cubic Ba3SnN (space group Pm-3m), Bi_Sn defect, substitution level 1/8 / r²SCAN / density of electronic states g(E) within roughly 0.4 eV on either side of the Fermi level 1.091 states/eV per atom
rhombohedral HfTi4C2N3 (space group R3m), S_C defect (next to 6 Ti), substitution level 1/8 / PBEsol / density of electronic states g(E) within roughly 0.4 eV on either side of the Fermi level 0.335 states/eV per atom
rhombohedral Ag2RhCl6 (space group R-3), neutral O_i defect, supercell of 36 atoms / HSE06+D3(BJ) / density of electronic states g(E) within roughly 0.4 eV on either side of the Fermi level 0.497 states/eV per atom
trigonal HfTiS2Se2 (space group P3m1), As_S defect (site 2 of 4), substitution level 1/12 / HSE06+D3(BJ) / calculated largest energy gap near the Fermi level 0.281 eV / calculated HOMO-LUMO energy gap ΔEHL 0.000 eV